Simulation summary

ZrNCl (R-3m); r2SCAN+rVV10; mass density 4.50 g/cm^3; energy of cohesion 6.22 eV atom⁻¹